Calculated properties

GW (G0W0@PBE) run on cubic calcium titanate in Pm3̄m finished: theoretical band gap = 3.37 eV [measured: CaTiO3 (Pnma): band gap 3.4 eV]
DFT-PBE run on D023 hafnium trialuminide, ε_biax = +1% in the (110) plane finished: theoretical band gap = 0.00 eV [measured: unstrained HfAl3 (I4/mmm): band gap 0 eV (metallic, no gap)]